Calculated properties

Task: estimate the SOGGA11 result for Ca6SnSiO2 in P4/mmm (+2.4% biaxial strain in the (110) plane, other dimensions held).
Answer: computed smallest direct gap 0.348 eV

Q: What does r2SCAN give for Ag2MgSiS2Se2 in C2?
A: The computed smallest direct gap is 1.680 eV.

Q: What does HSE06 give for Sr2AgO2Cl in R-3m?
A: The computed smallest direct gap is 4.446 eV, the hole mass (harmonic mean over directions) is 1.671 m_e and the median energy of the optical transitions is 9.333 eV.

Task: estimate the evGW@r²SCAN result for LiNaBi₂Se₄ (lithium sodium bismuth selenide) in P2/m.
Answer: computed smallest direct gap 1.924 eV

Task: estimate the revTPSS result for CaMgO2 in Pmmn.
Answer: computed smallest direct gap 4.306 eV

Task: estimate the HSE06+D3 result for C₁₅H₁₀Te₂ in P1̄.
Answer: computed smallest direct gap 1.300 eV

Q: What does r2SCAN give for Al₂Ga₂N₃P in Cm (under uniaxial strain of -2% in the [001] direction)?
A: The computed smallest direct gap is 0.381 eV.

Q: What does DD-r²SCANH give for C10H10O2S2 in C2/c (+0.75% biaxial strain in the (010) plane)?
A: The computed smallest direct gap is 6.447 eV.

Task: estimate the TM result for C₂H₄N₄ in Cc.
Answer: computed smallest direct gap 5.244 eV

Task: estimate the HISS result for CF₄ in C2/c (external pressure of 4 GPa).
Answer: computed smallest direct gap 14.27 eV

Task: estimate the HSE12 result for Mg₂TiO₄ (magnesium titanium oxide) in Imma (external pressure of 4 GPa).
Answer: computed smallest direct gap 5.721 eV

Task: estimate the HISS result for Zn₂Mg₃STe₄ in R3m (using the Cd₃Zn₂STe₄ cell parameters).
Answer: computed smallest direct gap 1.984 eV

Task: estimate the PBEsol result for Zn₃InAlS₆ (zinc indium aluminum sulfide) in R3 (using the Zn₃InAlSe₆ cell parameters).
Answer: computed smallest direct gap 1.551 eV

Task: estimate the PBEsol result for TiSn3S8 in R-3m (-2% biaxial strain in the (11-20) plane).
Answer: computed smallest direct gap 0.327 eV

Q: What does r2SCAN give for Pb₃O₄ (lead oxide) in P4₂/mbc (biaxial ε∥ = -1%, (100) plane)?
A: The computed smallest direct gap is 1.597 eV.

Q: What does LDA give for InGaO₃ (indium gallium oxide) in Cmc2₁?
A: The computed smallest direct gap is 1.698 eV.
In experiments on InGaO3 (β-Ga2O3 type, C2/m), the band gap is 3.3 eV (approximate).